First-principles data

According to B3LYP-D4/C-PCM, the wet-etch step in which aqueous HF2⁻ and NH4⁺ together break the Si-O bond of the SiO2 model Si(OSiH3)2(OH)-OH (associative reaction path, 1 M etchant as a preformed complex, 3 added explicit waters) (remark: this method missed its lab check) has a rise in G at 25 °C evaluated between the same two points as the ωB97M-V barrier of 69.8 kJ mol⁻¹. According to HSE06 on r2SCAN geometries, an H atom (neighbours In at 1.85 Å (which has 5 O), Zn at 1.87 Å (3 O); nearest O at 2.56 and 2.57 Å) at an O vacancy holding one H (charge -1; as H on metal; the missing O was bonded to 1 In and 2 Zn; nearest metals Zn at 1.6 Å, Zn at 1.8 Å, In at 1.8 Å, Zn at 2.8 Å and In at 2.9 Å) in amorphous In-Ga-Zn-O (In:Ga:Zn = 1:1:4) (remark: such values missed their lab check, which had only other elements; a learned potential made the glass; metals trap two of the electrons, and in HSE06 such forms are almost never as stable as charge +1) has a ²H quadrupolar coupling constant (C_Q) of 0.037 MHz and an EFG asymmetry parameter η of 0.67. At the RPBE//rev-vdW-DF2 level, the reaction Al(EtCp)(CH3)2* → Al(CH3)2* + (EtCp)* on Al-terminated Ni2Al3(10-11) (remark: an adsorbate's ring lies on the surface, and has nearly left its metal) shows an intrinsic activation energy of the surface step, from the adsorbed reactant of 0.36 eV. At the r2SCAN+rVV10 level, the band of the torsion of OH bonded to Si (one mode per cell) at the reacting site before the step O-H* + O-Ru(EtCp)* → (O)2Ru* + EtCpH (earlier: Ru(EtCp)(dmpd) binds at O-H and loses dmpd as Hdmpd; dmpd = 2,4-dimethylpentadienyl) on a-SiO2 terminated by OH at an areal density of 4.1 nm⁻² (A_cell = 1.5 nm²) (remark: not checked against measurements; one small patch, and a learned potential made the glass) shows a per-cell infrared absorption intensity for light polarized normal to the surface of 0.5 km/mol.